Crystal	Symmetry	Functional	Remark	K/G	vl [km/s]	Transverse elastic wave velocity vt [km/s]	Mean acoustic wave velocity [km/s]	Debye temperature (ΘD) [K]	Minimum phonon thermal conductivity [W m⁻¹ K⁻¹]
potassium hexafluoroarsenate(V)	R3̄	r2SCAN	-	1.84	3.25	1.82	2.03	251	0.67
Sc8Ga2Bi	C2/m	r2SCAN	metallic, and in good metals electrons carry most of the heat	2.16	4.73	2.53	2.82	299	0.69
Na₃MgHP₂O₈	P1̄	r2SCAN	-	1.72	6.95	3.98	4.42	596	1.7
Mn₂TeS₆	C2/m	r2SCAN+rVV10	-	1.77	4.01	2.28	2.53	275	0.63
K₂Al₂Sb₂O₇	P3̄m1	r2SCAN	-	1.95	4.91	2.71	3.02	349	0.87
IrCu5	C2/m	r2SCAN	metallic, and in good metals electrons carry most of the heat	3.08	4.80	2.29	2.57	334	0.99
Ba₂YS₃	C2/m	r2SCAN+rVV10	metallic, and in good metals electrons carry most of the heat	1.71	4.87	2.79	3.10	305	0.63
Cs₂Pt₃US₆	Fmmm	r2SCAN+rVV10	-	2.10	2.88	1.55	1.73	174	0.38